Compound; Symmetry; System; Functional; γ_surf [J m⁻²]
(001) RuAsSe surface; P21; 8.5 Å thick film; PET-OMat-S (machine-learned potential); 0.84
(100) Ag2CdSiTe4 surface; I-42m; 15.7 Å thick film; DFT-HSE06; 0.43
(11-20) Sc5C surface; R-3m; 6.5 Å thick film; DFT-r2SCAN; 1.53
(010) CuAl2Se3I surface; Cm; 9.7 Å thick film; PET-OMat-S+D3(BJ) (machine-learned potential); 0.64